Computed values

At the r2SCAN meta-GGA level, Lu3CuO6 (space group P-1) (+1.5% uniaxial strain along [010]) (remark: doubtful) shows a harmonic mean of the directional hole effective masses of 1.346 m_e. At the rev-vdW-DF2 level, SrGaSiH (space group P3m1) (+1.2% biaxial strain in the (10-10) plane) (remark: doubtful) shows a harmonic mean of the directional hole effective masses of 0.665 m_e. At the rVV10 level, C4H12F4O2S2Pb2 (space group P-1) (at 4.5 GPa) shows a harmonic mean of the directional hole effective masses of 4.727 m_e. At the DFT (PBEsol) level, monoclinic B6As5Sb (space group Pm) shows a harmonic mean of the directional hole effective masses of 0.239 m_e, a G_VRH of 117.4 GPa, a Hill Young's modulus E_H of 272.1 GPa, a ν_VRH of 0.159 and a Vickers hardness predicted by an empirical model of 17.73 GPa. According to MS-PBEl, monoclinic Ga2Te2ClBr (space group Cm) has a harmonic mean of the directional hole effective masses of 0.428 m_e. At the r²SCAN+D3(BJ) level, CBrN (space group R3m) shows a harmonic mean of the directional hole effective masses of 1.658 m_e. At the r2SCAN meta-GGA level, tetragonal TcRb3O4 (space group I-42m) (uniaxial [100] strain of -1%) (remark: doubtful) shows a harmonic mean of the directional hole effective masses of 5.878 m_e. According to r2SCAN meta-GGA, monoclinic KCsI2O6 (space group Pm) (biaxially strained by +0.75% in the (001) plane) has a harmonic mean of the directional hole effective masses of 0.858 m_e, a strain energy of 0.177 meV/atom and a mean in-plane stress (negative in compression) of 0.407 GPa.